Simulation summary

| Formula | Symmetry | System | Theory | Remark | Result |
|---|---|---|---|---|---|
| BN: monolayer hexagonal BN with 2 C and 1 Si added, and 1 B and 1 N removed, structure abffad | - | - | PBEsol | - | energy relative to the initial configuration -2.74 eV |
| Ti3Ru4PtGe2 | R-3m | - | r²SCAN | - | mean atomic volume 14.2 Å³/atom |
| HfN on ten monolayers of aluminum nitride on GaN strained by −2%, with indium in plane 2 of the channel | - | - | PBEsol | planes in order from the GaN | mean barrier height ⟨Φ_B⟩ 1.44 eV; minimum buckling height of the nitride planes 0.59 Å; electron gas depth 3.52 Å; sub-band separation 1.07 eV |
| Bi2MgTiO6 | R3 | element: O, temperature: 1200, vacancies: 2 | PET-MAD corrected by r2SCAN, by classical dynamics | - | log10 of the O tracer diffusion coefficient (or its upper bound) at 1200 K with 2% O vacancies, from MD with a DFT-corrected potential -5.95 cm²/s; log σ_ion (or upper bound) for O at T = 1200 K and 2% O-site vacancy concentration -0.53 log₁₀ of S/cm; activation energy for O diffusion with 2% O vacancies from MD with a DFT-corrected potential 0.33 eV |
| Na3InCl6 | P-31c | - | HSE06 | - | calculated electronic band gap 5.38 eV |
| CsBaPt4(111) | F-43m | another cut of the same face | r2SCAN+rVV10 | - | specific surface energy 0.98 J/m^2 |
| NaCl-type ScO(100) | - | - | r²SCAN | - | WF 2.15 eV |
| InP doped with Mg to 2×10¹³ cm⁻³ at a strain of +0.5% | - | - | effective-mass theory with HSE06 parameters and dopant level, in ionisation statistics | - | freeze-out temperature 40.9 K |
| Ga2HfI6 | P2_1/c | - | HSE06 | - | calculated electronic band gap 2.35 eV |
| 4H polytype of SiC containing 10^20.5 Al dopant atoms/cm³ after growth at 2200 °C in a 10^−0.5 bar hydrogen ambient with anion share 1 | - | - | r2SCAN | hydrogen from H2 or its compound with the anion, whichever gives it the lower chemical potential; in holes, at the solubility limit | log10 doping limit (cm⁻³) 20.65 |
| FeMoO4Cl | P4/nmm | - | r2SCAN+U+rVV10 | - | volumetric mass density 3.69 g/cm^3; E_compound − E_competing phases 10 meV per atom |
| KVO2(OH)2 | Fdd2 | - | HSE06 | - | calculated electronic band gap 5.59 eV |
| ErZrRu2(110) | Fm-3m | - | PET-MAD, on a structure that it relaxed and DFT didn't | - | ΔE_ads of N* (MLFF energy, MLFF-optimised geometry) -1.53 eV |
| ErPt | Pnma | (001) surface | r²SCAN | - | WF 3.32 eV |
| crystal of SnS with sodium doping of 10^18.5 per cm³, thermally annealed at 250 °C following 300 °C growth at anion share 1 under hydrogen at 10^−2 bar | - | - | r2SCAN | hydrogen from H2 or its compound with the anion, whichever gives it the lower chemical potential | log10 of the hole concentration in cm⁻³ 19.45; common logarithm of the solubility per cubic centimeter 20.09; supersaturation Δμ -0.294 eV |
| Hf2ON2 | P3m1 | - | HSE06 | - | ΔH_f -2.21 eV atom⁻¹ |